{"formula": "γ-TiCu", "sg": "P4/nmm", "xc": "LDA", "D(E) averaged from about 0.2 eV below to about 0.2 eV above EF [states/eV per atom]": 0.600, "mean magnitude of the group velocity on the Fermi surface [10⁵ m/s]": 3.855}
{"formula": "Pb2HfSnO6", "sg": "I4mm, #107", "case": "under an applied pressure of 4 GPa", "xc": "mBJ", "hole effective mass mh* harmonically averaged over directions [m₀]": 0.741}
{"formula": "In3P2As", "sg": "I-4m2, #119", "xc": "HSE06", "theoretical Eg [eV]": 0.83}
{"formula": "A-type Y2O3", "case": "under an applied pressure of 5 GPa", "xc": "GLLB-SC", "theoretical minimum vertical band gap [eV]": 7.833, "measured": "Y2O3 (Ia-3) at ambient pressure: band gap 5.6 eV (approximate value)"}
{"formula": "TiNbN2", "sg": "P-6m2, #187", "xc": "PBEsol", "unit-cell edge length a [angstrom]": 2.937, "cell parameter along the c axis [angstrom]": 5.297, "crystal density [g/cm3]": 7.083, "average nearest-neighbor distance [angstrom]": 2.144}
{"formula": "CuPt-ordered GaAlAs2", "case": "under an applied pressure of 1.5 GPa", "xc": "r2SCAN", "lowest q = 0 optical phonon frequency ν_opt (minus sign if imaginary) [cm^-1]": 65.94}
{"formula": "NaVFeF7", "sg": "Cmcm", "xc": "PBE+U", "ΔHf [eV/atom]": -2.91}
{"formula": "La2YAl3O9", "sg": "Cmmm, #65", "xc": "PBE", "maximum first-shell La–neighbour separation r_max [angstrom]": 2.757}
{"formula": "HfZrTiN3", "sg": "Imm2, #44", "case": "biaxial ε∥ = -0.75%, (001) plane", "xc": "PET-MAD-S 1.6 (machine-learned potential)", "E(ε) − E(0) [meV per atom]": 1.778, "mean in-plane stress σ∥ (positive = tensile) [GPa]": -3.416}
{"formula": "Mg2ZnO3", "sg": "P-3m1", "case": "-2% biaxial strain in the (0001) plane", "xc": "PET-OMat-S (machine-learned potential)", "lowest q = 0 optical phonon frequency ν_opt (minus sign if imaginary) [cm^-1]": 137.1}
{"formula": "eta-Cu2In", "sg": "P63/mmc", "xc": "PBEsol", "volume per atom [Å^3/atom]": 14.7}
{"formula": "NbWMo2", "sg": "Cmm2, #35", "case": "ε_[100] = -3%, uniaxial", "xc": "r2SCAN", "D(E) averaged from about 0.2 eV below to about 0.2 eV above EF [states/eV per atom]": 0.447, "mean magnitude of the group velocity on the Fermi surface [10⁵ m/s]": 7.414}
{"formula": "Al2NP", "sg": "P-4m2, #115", "xc": "PBE", "Hill shear modulus [GPa]": 63.21, "Hill-averaged Young's modulus [GPa]": 161.0, "elastic constant C11 [GPa]": 201.8, "elastic constant C12 [GPa]": 65.41, "elastic constant C13 [GPa]": 93.92, "elastic constant C33 [GPa]": 158.9}
{"formula": "Zn8S2Se3Te3", "sg": "Pm, #6", "case": "biaxial ε∥ = -3%, (001) plane", "xc": "GLLB-SC", "hole effective mass mh* harmonically averaged over directions [m₀]": 0.291}
{"formula": "Ru4SnSi3", "sg": "R3, #146", "case": "lattice fixed to that of Ru4GeSi3", "xc": "r2SCAN+rVV10", "remark": "doubtful: the gap is so narrow that the bands may be crossed or inverted", "theoretical minimum vertical band gap [eV]": 0.247}
{"formula": "GeSi9", "sg": "I-4, #82", "case": "biaxial ε∥ = -2.4%, (001) plane", "xc": "MACE-MPA-0 (machine-learned potential)", "E(ε) − E(0) [meV per atom]": 9.478, "mean in-plane stress σ∥ (positive = tensile) [GPa]": -3.086}
{"formula": "LuAlP2", "sg": "P3m1", "xc": "PBEsol", "crystal density [g/cm3]": 4.500, "average nearest-neighbor distance [angstrom]": 2.433, "unit-cell edge length a [angstrom]": 4.073, "cell parameter along the c axis [angstrom]": 6.779, "average distance from the Lu site to its 4 nearest neighbors [angstrom]": 2.598}
{"formula": "BaSrAu10", "sg": "P6/mmm, #191", "xc": "PET-OMAD-S (machine-learned potential)", "volume per atom [Å^3/atom]": 21.0}
{"formula": "KI", "sg": "Fm-3m, #225", "xc": "PBEsol", "average electronic part of the relative permittivity": 2.950, "long-wavelength index of refraction (isotropic average)": 1.718, "birefringence Δn (ne − no)": 0.000, "measured": "electronic permittivity 2.69 (NaCl structure, square of refractive index), refractive index 1.673 (average index)"}
{"formula": "SnSi3Ge4", "sg": "P-4m2, #115", "case": "ε_[001] = +0.8%, uniaxial", "xc": "GFN1-xTB (tight binding)", "volume per atom [Å^3/atom]": 24.2}
{"formula": "Na3CaYSe4", "sg": "P-43m", "xc": "HSE06@PBE", "theoretical minimum vertical band gap [eV]": 3.531}
{"formula": "Sc2GaAlO6", "sg": "P-6m2, #187", "case": "ε_[1-100] = -2.25%, uniaxial", "xc": "B3LYP", "theoretical minimum vertical band gap [eV]": 5.518}
{"formula": "Ga5As3Sb2", "sg": "Cm, #8", "case": "biaxial ε∥ = -1.5%, (001) plane", "xc": "PBE", "E(ε) − E(0) [meV per atom]": 4.207, "mean in-plane stress σ∥ (positive = tensile) [GPa]": -1.674}
{"formula": "Sc2Cd3SnO8", "sg": "Cm, #8", "case": "ε_[001] = +1%, uniaxial", "xc": "r2SCAN", "volume per atom [Å^3/atom]": 14.0}